CoGa4 in Im-3m was studied in DFT-LDA, where its calculated energy gap equals 0.00 eV.